Simulation summary

crystal, method, remark, result
ZrOS(100) [P213] covered by ZnGa2Te4(100) [I-4], r2SCAN+rVV10, -, work of separation 1.27 J/m²; shortest distance across 2.27 Å; interface dipole 0.22 eV
Zn2PN3(100) [Cmc21] covered by MoP2(010) [Cmc21], r2SCAN+rVV10, this method failed a lab check: work of separation, work of separation 0.80 J/m²
P42/nmc HfO2(100) on F-43m BN(110), r2SCAN+rVV10, -, work of separation 2.60 J/m²; shortest distance across 1.53 Å; interface dipole -2.55 eV
Pnnm FeAs2(010) on P21/c La2Si2O7(001), r2SCAN+rVV10, -, work of separation 0.64 J/m²; shortest distance across 1.96 Å; interface dipole 1.73 eV
Cu3Ge(100) [Pmmn] covered by CoSi(111) [P213], r2SCAN+rVV10, -, work of separation 3.01 J/m²; shortest distance across 2.27 Å; contact potential 0.24 eV
CsS(101) [Immm] covered by Cu2SnS3(010) [Cc], r2SCAN+rVV10, -, work of separation 0.68 J/m²; shortest distance across 2.49 Å; interface dipole 3.50 eV
ZrO2(001) [P42/nmc] covered by Ru5Si3(100) [Pbam], r2SCAN+rVV10, this method failed a lab check: work of separation, work of separation 1.64 J/m²
Pm-3m Ba3SnO(110) on R-3 Ba2BiSbO6(10-14), r2SCAN+rVV10, this method failed a lab check: work of separation, work of separation 1.17 J/m²